Simulation summary

Calculations on gaseous Cu(PMe3) (name: (trimethylphosphine)copper) with ωB97X-D3(BJ) yield an internuclear separation R(Cu–P) of 2.281 Å.